DFT results

compound & space group & case & method & remark & result \\
\hline
4H-silicon carbide & P6$_{3}$mc & H–As defect pair (H$_{i}$–As$_{Si}$), in its lowest form at each charge & DD-r2SCAN & not checked against measurements & defect relaxation volume for q = 0 4.4 Å³; rate of change of formation energy with (001) in-plane biaxial tensile strain at charge 0 -118 meV/%; strain derivative of the defect formation energy for uniaxial stress along [100] (tensile strain positive), charge state 0, minimum over defect orientations -53 meV/%; strain derivative of the defect formation energy for uniaxial stress along [100] (tensile strain positive), charge state 0, maximum over defect orientations -35 meV/% \\
diamond cubic silicon & - & Be interstitial (Be$_{i}$), in its lowest form at each charge & DD-r2SCAN & - & relaxation volume of the defect with charge +1, electron chemical potential at the VBM 4.8 Å³; defect relaxation volume in charge state +1 at E$_{F}$ = E$_{CBM}$ 2.1 Å³; strain derivative of the defect formation energy, dE_f/dε, for biaxial tension in the (001) plane, q = +1, E$_{F}$ at the VBM -38 meV/%; rate of change of the formation energy with uniaxial-stress tensile strain along [110], q = +1, Fermi energy at the valence band edge, lowest value over orientations -49 meV/%; upper limit over orientations of the formation energy vs. tensile strain slope, uniaxial stress along [110], charge +1, Fermi energy at the valence band edge 13 meV/% \\
HfO$_{2}$ (hafnia) & Pca2$_{1}$ & O–O defect pair (O$_{i}$–O$_{i}$), in its lowest form at each charge & DD-r2SCAN & not checked against measurements & relaxation volume of the defect with charge +2, electron chemical potential at the VBM 16.8 Å³; defect relaxation volume in charge state +2 at E$_{F}$ = E$_{CBM}$ 20.5 Å³; strain derivative of the defect formation energy, dE_f/dε, for biaxial tension in the (001) plane, q = +2, E$_{F}$ at the VBM -274 meV/%; formation energy strain slope, uniaxial tension ∥ [100], q = +2, E$_{F}$ − E$_{VBM}$ = 0 -125 meV/% \\